Simulation summary

1. (101)-oriented α-cristobalite SiO2 with a single-silanol surface concentration of 4.9 × 10¹⁴ cm⁻², O atom (in C2H7HfO3; bonded to C and Hf; accepting an H bond from O; one of 2 alike) of the adsorbed product of the step O-Hf(OMe)3* + H2O → O-Hf(OH)(OMe)2* + MeOH (earlier: Hf(OMe)4 monomer binds at O-H and loses OMe as MeOH), coverage 0.61 per nm²: r2SCAN on r2SCAN+rVV10 geometries (remark: the product may have lower forms) Bader charge of O (ground state) -1.22 e, Bader charge of O (with the core hole, counting its charge) -0.70 e, adsorbate's gain of Bader electrons with the core hole (which overstates the charge transfer) 0.15, range of the initial-state O 1s shifts over the like atoms (highest less lowest) 0.06 eV